transition-state theory on r2SCAN+rVV10 gives the reaction CHO2* + H2 → HCOOH + H* at a full inhibitor layer of HCOOH (bound by HCOOH + OH* → CHO2* + H2O; 4.1 per nm²) on amorphous SiO2 with 4.1 OH per nm² (1.45 nm² cell, gas at 10 Pa) (remark: this method missed its lab check on layers' densities and losses; one patch of a glass that a learned potential made; the slab has a lower form) a common logarithm of k_des in s⁻¹ for the volatile product at 250 °C of 11.9 and a base-10 logarithm of the reactive sticking coefficient, 250 °C of -13.8.